Computed values

DD-PBE0 on HSE06 geometries predicts that Cr on Mg's site in MgO [Fm-3m] (charge +2, spin 1, about C2h symmetry, nucleus: Mg with 6 O at 2.06 to 2.14 Å, 3.01 Å from the atom with the most spin, mean of 8 alike) has a ²⁵Mg nuclear quadrupole coupling constant of -1.83 MHz and a net unpaired spin inside the atomic Voronoi polyhedron of 0.002 electrons.